HfH2S (P-3m1) by r2SCAN+rVV10 → net magnetic moment μ 0.00 Bohr magnetons per atom
Sr3Co(CN)3 (P6_3/m, hexagonal) by r²SCAN → net magnetic moment μ 0.00 Bohr magnetons per atom
Al17O21N3 (P1, triclinic) by HSE06 → net magnetic moment μ 0.00 Bohr magnetons per atom
Bi2FeO6 (P321, trigonal) by r2SCAN+U (remark: the magnetic order is undecided) → net magnetic moment μ 0.00 Bohr magnetons per atom
Ruddlesden–Popper Ba3Sn2O7 by HSE06 → net magnetic moment μ 0.00 Bohr magnetons per atom
Heusler Co2MnSb (Fm-3m) by r²SCAN → net magnetic moment μ 1.50 Bohr magnetons per atom
Rb2TiO3 (Cmce) by r²SCAN → net magnetic moment μ 0.00 Bohr magnetons per atom
ErFe6Ge6 (P6/mmm, hexagonal) by r²SCAN (remark: 4f moments left out) → net magnetic moment μ 0.00 Bohr magnetons per atom
Ir2NbAl (P4/mmm, tetragonal) by r²SCAN → net magnetic moment μ 0.00 Bohr magnetons per atom
rock-salt scandium nitride by r2SCAN+rVV10 → net magnetic moment μ 0.00 Bohr magnetons per atom
TlTeI3 (P2_1/c, monoclinic) by r2SCAN+rVV10 → net magnetic moment μ 0.00 Bohr magnetons per atom
NdNiSi2 (Cmcm, orthorhombic) by r²SCAN (remark: 4f moments left out) → net magnetic moment μ 0.00 Bohr magnetons per atom
CsZnScTe3 (Cmcm, orthorhombic) by r2SCAN+rVV10 → net magnetic moment μ 0.00 Bohr magnetons per atom
CsVO3 (cesium metavanadate) (Pbcm, orthorhombic) by r2SCAN+rVV10 → net magnetic moment μ 0.00 Bohr magnetons per atom
Rh3Pb2S2 (R-3m, rhombohedral) by r²SCAN → net magnetic moment μ 0.00 Bohr magnetons per atom
HfTi2N2 (Immm) by r²SCAN → net magnetic moment μ 0.00 Bohr magnetons per atom